Relaxed structures from a DFT study of Ge on B's site at the B core of the 30° Shockley partial in BAs (F-43m)

They can include metastable forms and reference structures, such as a clean host or a free molecule. Learned potentials proposed many of the starting structures, and made any amorphous part.

The defect in the dipole's cell (As288B287Ge, net moment 1 μB), relaxed in r2SCAN:
576
Lattice="18.0959 -16.6167 0.8433 17.1672 16.6167 -0.6945 0 0 13.5337" pbc="T T T"
As 10.554 7.943 -0.27
B 12.531 8.625 -0.169
B 24.258 8.646 -0.208
B 14.578 3.1 -0.058
As 14.529 5.171 -0.115
As 20.398 5.179 -0.092
B 16.484 5.863 -0.092
B 22.336 5.879 -0.135
As 16.468 7.934 -0.104
As 22.319 7.941 -0.144
B 18.423 8.625 -0.098
As 12.557 10.708 -0.148
As 18.431 10.696 -0.075
B 14.531 11.393 -0.084
B 20.383 11.386 -0.093
As 18.508 2.413 -0.021
B 20.442 3.111 -0.047
As 14.583 13.468 -0.015
As 20.412 13.458 -0.038
B 16.554 14.169 0.01
As 10.889 -0.382 0.143
B 12.792 0.328 0.078
B 18.592 0.341 0.064
B 22.637 -2.406 0.215
B 10.935 -2.465 0.253
B 9.053 -5.289 0.405
As 9.045 -3.263 0.397
As 26.443 -3.097 0.359
As 7.092 -5.927 0.502
B 26.646 -5.184 0.456
B 5.186 -2.469 0.612
Ge 28.667 -2.357 0.765
As 5.245 -0.369 0.751
B 3.351 0.348 0.827
As 34.773 -0.353 0.977
B 32.859 0.357 1.025
As 3.55 2.431 1.008
B 5.557 3.104 1.085
As 28.873 -0.06 1.206
As 5.595 5.183 1.157
B 29.116 3.199 1.306
As 29.14 5.247 1.329
B 7.582 5.848 1.318
B 25.249 5.921 1.448
B 9.566 8.653 1.386
As 9.645 2.358 1.496
As 27.162 2.572 1.504
As 11.565 5.163 1.493
As 23.32 5.199 1.543
As 13.521 7.935 1.54
As 25.239 7.968 1.454
As 21.432 2.423 1.646
B 11.606 3.085 1.562
B 23.356 3.132 1.584
As 17.471 5.173 1.61
B 13.531 5.858 1.556
B 19.417 5.865 1.6
As 19.399 7.933 1.589
B 15.486 8.625 1.584
B 21.344 8.624 1.56
As 15.502 10.7 1.611
As 21.346 10.686 1.58
B 17.464 11.393 1.628
As 25.392 -0.285 1.747
B 21.527 0.351 1.727
As 15.576 2.409 1.659
B 17.519 3.103 1.658
As 17.507 13.467 1.691
B 19.463 14.164 1.68
B 17.752 -13.472 1.848
As 8.078 -0.561 1.845
As 13.754 -0.361 1.798
As 19.596 -0.348 1.759
B 9.89 0.309 1.812
B 15.682 0.338 1.766
As 15.793 -14.166 1.858
As 17.798 -11.4 1.909
B 19.761 -10.713 1.925
As 19.776 -8.639 1.95
B 15.867 -7.941 1.947
As 15.849 -5.875 1.934
B 17.795 -5.184 1.921
As 11.911 -3.139 1.946
As 17.747 -3.114 1.871
B 13.837 -2.432 1.883
B 19.689 -2.42 1.868
B 13.917 -10.691 1.962
As 13.92 -8.629 1.978
B 21.74 -7.954 1.991
As 21.728 -5.876 1.973
B 11.946 -5.207 1.989
B 23.689 -5.178 2.034
As 23.623 -3.094 1.974
B 25.564 -2.354 2.029
As 25.692 -8.67 2.137
B 10.025 -7.977 2.079
As 10.017 -5.93 2.084
B 8.069 -2.564 2.095
As 27.673 -5.861 2.208
B 6.12 -5.248 2.22
B 27.133 0.63 2.204
As 6.132 -3.195 2.259
B 29.681 -5.24 2.398
B 6.337 0.314 2.445
As 2.385 -0.358 2.503
As 29.821 -3.184 2.632
B 31.767 -2.434 2.556
B 0.468 0.351 2.552
As 31.914 -0.343 2.71
B 30.054 0.401 2.83
As 6.555 2.381 2.774
As 30.091 2.494 2.953
B 28.167 5.933 3.043
B 8.578 3.025 3.091
As 8.578 5.132 3.055
As 26.202 5.312 3.144
B 10.554 5.846 3.149
As 10.555 7.943 3.117
B 26.196 3.314 3.16
B 22.342 5.877 3.247
As 22.323 7.939 3.238
B 12.535 8.612 3.225
B 24.266 8.632 3.176
As 12.622 2.396 3.302
As 24.321 2.467 3.283
B 14.574 3.098 3.326
B 20.449 3.109 3.336
As 14.527 5.17 3.269
As 20.403 5.178 3.291
B 16.483 5.862 3.292
As 16.469 7.934 3.279
B 18.423 8.625 3.285
As 12.559 10.688 3.259
As 18.434 10.697 3.308
B 14.531 11.392 3.308
B 20.386 11.388 3.289
As 20.421 13.461 3.343
B 18.612 0.342 3.444
B 24.356 0.373 3.391
As 18.514 2.413 3.361
As 14.603 13.472 3.398
B 16.564 14.169 3.409
As 18.705 -14.175 3.527
As 10.827 -0.386 3.542
As 16.68 -0.352 3.465
As 22.47 -0.333 3.458
B 12.755 0.326 3.475
B 20.682 -13.479 3.551
B 14.86 -13.448 3.582
As 14.886 -11.383 3.634
As 20.734 -11.406 3.617
B 16.835 -10.701 3.612
As 16.843 -8.632 3.634
B 18.796 -7.945 3.637
As 18.78 -5.875 3.623
B 14.868 -5.187 3.625
B 20.733 -5.185 3.645
As 14.824 -3.12 3.578
As 20.678 -3.113 3.59
B 10.925 -2.457 3.639
B 16.759 -2.423 3.551
B 22.617 -2.404 3.617
B 22.711 -10.727 3.679
As 11.004 -8.642 3.749
As 22.731 -8.644 3.699
B 12.945 -7.945 3.682
As 12.929 -5.884 3.671
B 24.706 -7.956 3.794
As 24.707 -5.859 3.759
B 9.039 -5.247 3.792
As 9.018 -3.19 3.788
As 26.701 -3.038 3.792
As 7.094 -5.928 3.886
B 26.685 -5.143 3.851
B 5.204 -2.469 3.994
B 27.219 0.587 4.016
As 5.316 -0.38 4.116
B 28.739 -2.381 4.187
B 3.396 0.342 4.192
As 34.758 -0.352 4.388
As 28.982 -0.301 4.434
B 32.837 0.357 4.442
As 3.559 2.427 4.386
B 5.561 3.102 4.459
As 5.599 5.183 4.536
As 27.21 2.534 4.731
B 29.131 3.213 4.663
As 29.144 5.253 4.706
B 7.583 5.849 4.699
B 9.566 8.656 4.772
As 9.626 2.351 4.88
B 11.596 3.077 4.947
As 11.561 5.157 4.878
As 23.317 5.202 4.937
B 13.53 5.85 4.943
B 25.245 5.929 4.866
As 13.523 7.925 4.927
As 25.238 7.973 4.861
B 21.344 8.622 4.942
As 25.518 -0.273 5.012
As 15.579 2.408 5.04
As 21.427 2.425 5.039
B 17.521 3.103 5.04
B 23.35 3.135 4.978
As 17.472 5.172 4.992
B 19.418 5.865 4.982
As 19.399 7.932 4.971
B 15.487 8.621 4.968
As 15.506 10.696 4.995
As 21.344 10.684 4.963
B 17.468 11.39 5.012
B 15.688 0.338 5.139
B 21.509 0.353 5.136
As 17.52 13.464 5.076
B 19.473 14.164 5.063
B 17.751 -13.471 5.238
As 13.765 -0.361 5.168
As 19.586 -0.348 5.162
B 9.806 0.299 5.215
As 15.792 -14.166 5.253
As 17.798 -11.399 5.295
B 13.919 -10.687 5.343
B 19.762 -10.71 5.31
As 19.779 -8.635 5.333
B 15.867 -7.94 5.331
As 15.848 -5.874 5.318
B 17.793 -5.184 5.306
As 11.914 -3.14 5.324
As 17.744 -3.114 5.258
As 23.673 -3.081 5.338
B 13.839 -2.433 5.262
B 19.684 -2.42 5.257
As 13.921 -8.628 5.362
B 21.745 -7.948 5.375
As 21.737 -5.868 5.354
B 11.947 -5.207 5.369
B 23.703 -5.166 5.413
B 25.641 -2.34 5.375
As 25.694 -8.667 5.52
B 10.025 -7.977 5.458
As 10.018 -5.931 5.456
B 8.051 -2.56 5.527
As 27.675 -5.859 5.592
B 6.117 -5.252 5.604
As 6.124 -3.202 5.65
B 29.659 -5.194 5.768
As 8.051 -0.557 5.81
B 6.247 0.329 5.849
As 29.7 -3.103 5.874
B 31.7 -2.429 5.927
As 2.41 -0.359 5.872
B 0.496 0.352 5.925
As 31.809 -0.336 6.117
B 29.859 0.392 6.211
As 6.535 2.389 6.162
As 30.033 2.475 6.327
As 8.575 5.132 6.44
B 28.173 5.917 6.425
B 8.571 3.026 6.477
B 26.265 3.127 6.522
As 26.239 5.21 6.516
B 10.553 5.845 6.532
As 10.555 7.942 6.497
B 22.335 5.88 6.632
As 22.319 7.942 6.623
B 12.531 8.625 6.597
B 24.257 8.647 6.562
As 12.551 10.709 6.618
B 24.506 0.385 6.738
As 12.628 2.397 6.683
As 18.508 2.413 6.746
As 24.345 2.446 6.656
B 14.579 3.097 6.709
B 20.441 3.112 6.721
As 14.531 5.166 6.652
As 20.398 5.18 6.675
B 16.485 5.861 6.675
As 16.471 7.932 6.663
B 18.424 8.623 6.668
As 18.434 10.694 6.692
B 14.527 11.395 6.683
B 20.385 11.385 6.674
As 20.418 13.458 6.729
As 22.554 -0.335 6.817
B 12.792 0.328 6.845
B 18.592 0.342 6.831
As 14.583 13.472 6.753
B 16.556 14.169 6.778
As 18.716 -14.175 6.909
B 20.689 -13.479 6.931
B 16.751 -2.424 6.934
As 10.888 -0.383 6.91
As 16.665 -0.353 6.852
B 14.828 -13.465 6.967
As 14.873 -11.394 7.017
As 20.738 -11.406 6.999
B 16.828 -10.706 6.996
As 16.841 -8.635 7.017
B 18.796 -7.946 7.02
As 18.783 -5.873 7.005
B 14.864 -5.189 7.009
B 20.739 -5.182 7.025
As 14.818 -3.12 6.962
As 20.695 -3.108 6.965
B 10.934 -2.465 7.02
B 22.649 -2.405 6.984
B 22.714 -10.729 7.061
As 10.998 -8.647 7.133
As 22.733 -8.644 7.081
B 12.941 -7.949 7.066
As 12.924 -5.886 7.055
As 24.707 -5.856 7.141
B 24.706 -7.955 7.176
B 9.052 -5.288 7.172
B 26.679 -5.133 7.231
As 9.044 -3.263 7.164
As 26.684 -3.019 7.178
As 7.092 -5.926 7.271
B 5.19 -2.468 7.379
B 28.704 -2.37 7.539
As 5.246 -0.369 7.518
B 3.353 0.349 7.594
As 34.772 -0.353 7.743
B 32.858 0.357 7.791
As 3.551 2.432 7.775
As 28.852 -0.291 7.929
B 5.557 3.105 7.851
As 5.596 5.184 7.923
B 29.113 3.19 8.069
As 29.138 5.239 8.095
B 7.582 5.849 8.083
B 25.249 5.919 8.216
As 25.239 7.967 8.222
B 9.566 8.653 8.152
As 9.645 2.357 8.262
As 27.179 2.527 8.261
B 11.606 3.084 8.329
As 11.565 5.161 8.259
As 23.32 5.199 8.31
B 13.532 5.854 8.321
As 13.524 7.928 8.3
B 15.487 8.623 8.348
B 21.344 8.624 8.327
As 21.347 10.686 8.347
As 15.576 2.408 8.427
As 21.431 2.424 8.412
B 17.519 3.103 8.425
B 23.356 3.132 8.351
As 17.472 5.172 8.377
B 19.417 5.865 8.367
As 19.399 7.932 8.356
As 15.504 10.699 8.372
B 17.466 11.392 8.393
B 19.468 14.164 8.444
As 19.595 -0.348 8.524
As 25.393 -0.291 8.516
B 15.681 0.338 8.533
B 21.526 0.352 8.492
As 17.516 13.467 8.451
As 15.795 -14.169 8.625
B 17.753 -13.471 8.615
As 17.745 -3.114 8.635
B 13.836 -2.432 8.65
B 19.686 -2.42 8.629
As 8.079 -0.561 8.613
As 13.753 -0.361 8.565
B 9.89 0.309 8.579
As 17.799 -11.4 8.675
B 13.914 -10.694 8.728
B 19.762 -10.713 8.692
As 13.919 -8.632 8.745
As 19.778 -8.638 8.716
B 15.865 -7.943 8.713
As 15.848 -5.876 8.7
As 21.732 -5.874 8.737
B 17.793 -5.185 8.687
As 11.91 -3.139 8.713
As 23.657 -3.094 8.723
B 10.024 -7.976 8.846
B 21.742 -7.952 8.757
B 11.945 -5.207 8.757
B 23.695 -5.175 8.795
B 25.61 -2.356 8.773
As 25.694 -8.668 8.902
As 10.016 -5.929 8.851
B 8.07 -2.563 8.863
B 27.163 0.572 8.943
As 27.676 -5.863 8.966
B 6.121 -5.247 8.988
As 6.133 -3.194 9.027
B 29.664 -5.202 9.136
As 29.71 -3.117 9.187
B 6.337 0.314 9.211
B 31.718 -2.438 9.291
As 2.386 -0.358 9.269
B 0.468 0.351 9.317
As 31.905 -0.352 9.466
B 30.028 0.354 9.549
As 6.555 2.381 9.541
As 30.082 2.459 9.699
As 8.578 5.131 9.821
B 28.166 5.93 9.805
B 8.577 3.024 9.857
B 26.205 3.29 9.912
As 26.205 5.295 9.904
B 10.554 5.844 9.915
As 10.554 7.94 9.878
B 24.266 8.632 9.943
As 24.321 2.463 10.045
As 14.527 5.17 10.036
B 22.342 5.877 10.014
As 16.468 7.934 10.046
As 22.323 7.939 10.006
B 12.534 8.611 9.973
As 12.558 10.686 9.982
As 12.622 2.396 10.069
As 18.514 2.413 10.128
B 14.574 3.098 10.094
B 20.448 3.109 10.102
As 20.403 5.178 10.058
B 16.483 5.862 10.059
B 18.423 8.625 10.052
As 18.434 10.697 10.074
B 14.53 11.391 10.066
B 20.386 11.388 10.056
As 14.603 13.471 10.122
As 20.421 13.461 10.11
As 16.679 -0.352 10.232
As 22.467 -0.335 10.22
B 12.755 0.326 10.242
B 18.611 0.342 10.21
B 24.35 0.373 10.15
B 16.564 14.169 10.157
As 18.706 -14.175 10.293
B 14.85 -13.46 10.344
B 20.682 -13.479 10.317
As 14.824 -3.12 10.344
As 20.675 -3.115 10.344
B 16.759 -2.423 10.316
As 10.827 -0.386 10.309
As 14.881 -11.392 10.398
As 20.734 -11.407 10.384
B 16.831 -10.705 10.378
B 22.711 -10.728 10.445
As 16.841 -8.635 10.4
B 12.944 -7.946 10.448
B 18.794 -7.948 10.402
As 12.929 -5.885 10.438
As 18.778 -5.877 10.388
B 14.868 -5.188 10.392
B 20.731 -5.187 10.406
B 10.925 -2.457 10.407
B 22.613 -2.407 10.357
As 11.003 -8.644 10.514
As 22.73 -8.645 10.464
As 24.704 -5.863 10.52
As 26.689 -3.042 10.545
B 24.704 -7.959 10.559
B 9.038 -5.246 10.56
B 26.681 -5.147 10.606
As 9.019 -3.19 10.555
As 7.093 -5.928 10.653
B 5.204 -2.469 10.761
B 27.222 0.563 10.767
B 28.731 -2.392 10.85
As 5.316 -0.38 10.883
B 3.395 0.341 10.958
As 34.755 -0.354 11.149
As 28.982 -0.316 11.186
B 32.833 0.356 11.198
As 3.558 2.426 11.152
B 5.56 3.101 11.226
As 5.597 5.181 11.302
B 29.13 3.205 11.41
As 27.211 2.516 11.491
As 29.143 5.248 11.464
B 7.583 5.845 11.465
B 9.564 8.649 11.537
As 9.625 2.351 11.647
As 11.56 5.158 11.644
B 25.247 5.923 11.626
As 25.239 7.969 11.624
B 11.596 3.077 11.714
B 23.35 3.133 11.741
As 23.318 5.2 11.702
B 13.528 5.855 11.708
B 19.417 5.865 11.749
As 13.521 7.932 11.688
As 19.398 7.932 11.738
B 15.486 8.623 11.733
B 21.343 8.622 11.709
As 21.343 10.684 11.731
As 25.506 -0.277 11.771
As 15.579 2.409 11.807
As 21.427 2.423 11.804
B 17.521 3.103 11.807
As 17.472 5.173 11.759
As 15.504 10.698 11.756
B 17.466 11.391 11.776
As 17.513 13.465 11.836
B 19.468 14.164 11.828
As 13.765 -0.361 11.935
As 19.586 -0.349 11.928
B 15.688 0.339 11.907
B 21.508 0.351 11.9
As 15.791 -14.168 12.013
B 17.75 -13.472 12.003
As 17.744 -3.115 12.022
B 13.84 -2.433 12.029
B 19.685 -2.421 12.018
B 9.806 0.3 11.982
As 17.797 -11.4 12.06
B 13.918 -10.69 12.106
B 19.759 -10.713 12.076
As 13.921 -8.63 12.127
As 19.775 -8.639 12.099
B 21.74 -7.954 12.14
B 15.866 -7.942 12.096
As 15.848 -5.875 12.084
As 21.728 -5.876 12.118
B 11.948 -5.208 12.136
B 17.793 -5.185 12.072
As 11.914 -3.14 12.091
As 23.627 -3.092 12.081
B 25.568 -2.35 12.089
B 10.025 -7.978 12.223
As 10.018 -5.932 12.222
B 23.69 -5.178 12.171
As 25.691 -8.673 12.285
As 27.668 -5.869 12.345
B 8.05 -2.56 12.295
B 6.117 -5.252 12.371
As 6.123 -3.202 12.418
As 29.798 -3.19 12.426
B 29.671 -5.248 12.503
As 8.051 -0.556 12.578
As 2.408 -0.359 12.638
B 6.247 0.329 12.616
B 31.741 -2.434 12.661
B 0.493 0.35 12.689
As 31.814 -0.337 12.878
As 6.535 2.389 12.93
B 29.878 0.424 12.951
As 30.044 2.501 13.077
B 8.571 3.026 13.244
As 8.574 5.132 13.207
B 28.174 5.914 13.188
B 26.261 3.13 13.281
As 26.239 5.211 13.278
B 10.553 5.846 13.299
As 12.628 2.397 13.45
As 24.343 2.446 13.421
B 24.503 0.385 13.502
As 16.665 -0.353 13.619
As 22.55 -0.335 13.583
As 18.713 -14.177 13.674
B 14.837 -13.456 13.729
B 20.687 -13.482 13.697
As 14.819 -3.12 13.729
As 20.687 -3.109 13.732
B 16.754 -2.424 13.701
As 14.877 -11.388 13.783
As 20.734 -11.41 13.765
B 16.83 -10.704 13.762
B 22.71 -10.736 13.828
As 22.723 -8.655 13.848
As 16.841 -8.633 13.784
B 12.942 -7.949 13.832
B 18.796 -7.946 13.787
As 12.925 -5.886 13.822
As 18.781 -5.874 13.772
B 14.865 -5.189 13.776
B 20.737 -5.184 13.792
As 10.999 -8.648 13.898
B 24.694 -7.975 13.943
As 24.678 -5.888 13.906
